Computed values

L12 TiIr3 (Pm-3m), at 2 GPa by HSE06 -> density of states within about 0.2 eV of the Fermi level 0.483 states/eV per atom, mean Fermi velocity 5.769 10⁵ m/s
NiB (Cmcm), -1.5% uniaxial strain along [010] by HISS -> density of states within about 0.2 eV of the Fermi level 0.173 states/eV per atom, mean Fermi velocity 7.297 10⁵ m/s, energy relative to the unstrained cell 2.302 meV/atom, uniaxial stress, positive in tension -6.315 GPa